GGA-PBE run on MoWO6 (P4mm), -1.2% uniaxial strain along [110] finished: E_strained − E_unstrained = 2.514 meV atom⁻¹, σ (uniaxial, tension positive) = -4.894 GPa